Within transition-state theory on HSE06-D3(BJ)//r2SCAN+rVV10, the reaction OH* + Si(OH)(OtBu)3 → C12H27O4Si* + H2O (Si(OH)(OtBu)3 = tris(tert-butoxy)(hydroxy)silane) at a full inhibitor layer of (dimethylamino)trimethylsilane (bound by SiMe3(NMe2) + H* → SiC3H9* + C2H7N; 2.8 per nm²), less one molecule per cell, on amorphous SiO₂ with 4.1 OH/nm² (A = 1.45 nm², P = 10 Pa) (remark: not checked against measurements; one patch of a glass that a learned potential made; the slab has a lower form; with estimated vibrations) is found to have an Arrhenius parameter Ea for the rate constant from the adsorbed state at 250 °C of 1.56 eV, a log10 of the rate constant from the adsorbed state in s⁻¹ at 250 °C of -2.6, a log10(k_rev/s⁻¹) at 250 °C of 7.7, an Arrhenius-form activation energy for release of the gaseous product from the surface at 250 °C of 0.13 eV, a lg(k_des/s⁻¹) for gaseous product desorption, T = 250 °C of 10.8 and a base-10 logarithm of the reactive sticking coefficient, 250 °C of -13.7.
The reaction F* + HfCl4 → Cl* + HfFCl3 on amorphous HfO₂ surface with 6.7 F atoms per nm² (cell footprint 1.19 nm²) was studied in HSE06-D3(BJ)//r2SCAN+rVV10 (remark: r2SCAN+rVV10 missed its lab check on barriers; includes a rearrangement of the surface; one patch of a glass that a learned potential made; the saddle may be that of another motion; the slab has a lower form), where its reaction barrier from the adsorbed state equals 0.75 eV.
The reaction RuCp2 → Ru(C5H5)* + C5H5* (RuCp2 = bis(cyclopentadienyl)ruthenium) on H/Ru(0001) (θ = 1 ML, fcc hollows) (cell footprint 1.01 nm²) was studied in r2SCAN+rVV10 (remark: not checked against measurements), where its annealed-surface reaction energy, separated reactants to adsorbed products equals 0.19 eV.
Within rev-vdW-DF2//r2SCAN+rVV10, the reaction [C4H9S]* + SiH(NMe2)3 → NMe2* + [C4H9S]SiH(NMe2)2 (SiH(NMe2)3 = tris(dimethylamino)silane) at a full inhibitor layer of butanethiol (bound by BuSH → C4H9S* + ½ H2; 6.1 per nm²), less one molecule per cell, on Cu (111), bare (cell footprint 1.48 nm²) (remark: not checked against measurements; from a constrained structure, not a true saddle) is found to have an ETS − E(separated reactants) of 3.16 eV and a reaction barrier from the adsorbed state of 3.59 eV.